{"formula": "CoScZrO5", "sg": "P-1", "xc": "r2SCAN+U", "enthalpy of formation [eV per atom]": -3.03}
{"formula": "Ca2RhSi", "sg": "Cc", "xc": "DFT (r2SCAN)", "enthalpy of formation [eV per atom]": -0.68}
{"formula": "LuMnCoSi2", "sg": "P4/nmm", "xc": "DFT (r2SCAN)", "enthalpy of formation [eV per atom]": -0.68}
{"formula": "FeSnAs", "sg": "P21", "xc": "r2SCAN+rVV10", "enthalpy of formation [eV per atom]": 0.01}